First-principles data

Crystal	System	Method	Remark	Ground-state q$_{Bader}$(Si) [e]	Q$_{Bader}$ of Si (final state, incl. core-hole charge) [e]
Si(100)-(2×1):H with H–Si–Si–H dimers	surface Si atom (bonded to 3 Si, and to Mo of the adsorbate; 0.1 Å above the adsorbate-free surface's top heavy atom) beside the adsorbed product of the step Si-H* + Mo(NtBu)2(NMe2)2 → Si-Mo(NtBu)2(NMe2)* + HNMe2, coverage 0.85 per nm²	r²SCAN on r²SCAN+rVV10 geometries	the product may have lower forms	-0.02	-1.28
dehydrated a-SiO$_{2}$ surface carrying free OH groups (1.4 per nm²) alongside strained, exposed Si atoms	surface Si atom (bonded to 4 O, and to O of the adsorbate; 1.5 Å below the adsorbate-free surface's top heavy atom) beside intact adsorbed acetylacetone (enol), coverage 0.69 per nm²	r²SCAN on r²SCAN+rVV10 geometries	one small patch, and a learned potential made the glass; the surface is metastable, as it has a lower form; at best metastable, as a reacted form is lower	3.24	3.37